Calculated properties

[PET-OMat-S (machine-learned potential)] tetragonal Pb2Sn2S3Se (space group P4mm): softest optical mode frequency at q = 0 (negative if unstable) = -63.37 1/cm
[DFT-PBEsol] hexagonal SrZnGa (space group P63/mmc) (remark: doubtful: it relaxed to a cell whose proportions differ from the given one's by over 8%): softest optical mode frequency at q = 0 (negative if unstable) = 62.93 1/cm
[DFT-r2SCAN] rhombohedral Sn4SbP2 (space group R-3m): softest optical mode frequency at q = 0 (negative if unstable) = 39.78 1/cm
[SevenNet-l3i5 (machine-learned potential)] tetragonal Fe5CoNi4 (space group P4/m) (remark: doubtful: it relaxed to a cell whose proportions differ from the given one's by over 8%): softest optical mode frequency at q = 0 (negative if unstable) = 126.7 1/cm
[DFT-PBEsol] tetragonal MnFe2Ni (space group P4mm) (remark: doubtful): softest optical mode frequency at q = 0 (negative if unstable) = 166.7 1/cm
[DFT-PBEsol] CsInBr2 (space group C2/c): softest optical mode frequency at q = 0 (negative if unstable) = 23.89 1/cm
[DFT-PBEsol] orthorhombic LaNi2Zn5 (space group Immm): softest optical mode frequency at q = 0 (negative if unstable) = 70.11 1/cm
[DFT-PBEsol] RbAgF2 (space group R-3m): softest optical mode frequency at q = 0 (negative if unstable) = 74.35 1/cm, mean clamped-ion dielectric constant = 2.385, n_avg (long-wavelength limit, mean over directions) = 1.544, Δn (n_e − n_o) = -0.025
[DFT-PBEsol] Ti2AgAl3 (space group Cmmm): softest optical mode frequency at q = 0 (negative if unstable) = 116.9 1/cm
[DFT-PBEsol] Pb3Sn2S2Te3 (space group Cm): softest optical mode frequency at q = 0 (negative if unstable) = 28.86 1/cm
[DFT-PBEsol] orthorhombic TaW5Mo (space group Fmm2): softest optical mode frequency at q = 0 (negative if unstable) = 53.83 1/cm
[PET-MAD-S 1.6 (machine-learned potential)] tetragonal tantalum diboride (space group I41/amd): softest optical mode frequency at q = 0 (negative if unstable) = 146.8 1/cm
[PET-OMat-S (machine-learned potential)] orthorhombic In4HgSe3 (space group Pmn21): softest optical mode frequency at q = 0 (negative if unstable) = 21.22 1/cm
[PET-MAD-S 1.6 (machine-learned potential)] cubic Ti3Zn2N (space group P4132): softest optical mode frequency at q = 0 (negative if unstable) = 120.1 1/cm
[DFT-r2SCAN] tetragonal Ir2CoNi (space group I-4m2): softest optical mode frequency at q = 0 (negative if unstable) = 152.6 1/cm
[DFT-PBEsol] Mg2NiAg (space group Fm-3m): softest optical mode frequency at q = 0 (negative if unstable) = 105.6 1/cm
[PET-MAD-S 1.6 (machine-learned potential)] monoclinic Tl5F3Br2 (space group C2/m): softest optical mode frequency at q = 0 (negative if unstable) = 19.39 1/cm
[SevenNet-0 (machine-learned potential)] tetragonal Ta3Mo5 (space group I4/mmm): softest optical mode frequency at q = 0 (negative if unstable) = 75.62 1/cm
[SevenNet-l3i5 (machine-learned potential)] Ti4Mo3 (space group R-3m): softest optical mode frequency at q = 0 (negative if unstable) = 106.8 1/cm
[PET-OMAD-S (machine-learned potential)] tetragonal LaPdGe2Si (space group I4mm): softest optical mode frequency at q = 0 (negative if unstable) = 82.15 1/cm
[DFT-PBEsol] orthorhombic Ta3V2Mo3 (space group Immm): softest optical mode frequency at q = 0 (negative if unstable) = 92.35 1/cm
[PET-OMAD-S (machine-learned potential)] trigonal Ba2PdSn6 (space group P-3m1): softest optical mode frequency at q = 0 (negative if unstable) = 30.16 1/cm
[DFT-PBEsol] RbGaF3 (space group P-1): softest optical mode frequency at q = 0 (negative if unstable) = 46.03 1/cm
[PET-MAD-S 1.6 (machine-learned potential)] tetragonal CaIr2Sn2 (space group P4/nmm): softest optical mode frequency at q = 0 (negative if unstable) = 28.58 1/cm
[DFT-PBEsol] tetragonal ordered In0.5Al0.5Bi (space group I-42d): softest optical mode frequency at q = 0 (negative if unstable) = 26.23 1/cm
[SevenNet-l3i5 (machine-learned potential)] tetragonal LaYAgCu (space group P4mm): softest optical mode frequency at q = 0 (negative if unstable) = 47.56 1/cm
[PET-OMat-S (machine-learned potential)] tetragonal ScZr5Ru4 (space group P4/mmm): softest optical mode frequency at q = 0 (negative if unstable) = 48.59 1/cm
[MACE-MPA-0 (machine-learned potential)] MoCr4 (space group I4/m): softest optical mode frequency at q = 0 (negative if unstable) = 169.7 1/cm
[SevenNet-l3i5 (machine-learned potential)] Zr3Au3Cu2 (space group P-62m) (remark: doubtful: it relaxed to a cell whose proportions differ from the given one's by over 8%): softest optical mode frequency at q = 0 (negative if unstable) = 52.88 1/cm
[DFT-PBEsol] orthorhombic CsCuSe (space group Cmcm): softest optical mode frequency at q = 0 (negative if unstable) = 22.14 1/cm
[DFT-PBEsol] rhombohedral Ti4N3 (space group R-3m): softest optical mode frequency at q = 0 (negative if unstable) = 91.67 1/cm
[DFT-PBEsol] monoclinic La4CSe3 (space group P2/c): softest optical mode frequency at q = 0 (negative if unstable) = 64.55 1/cm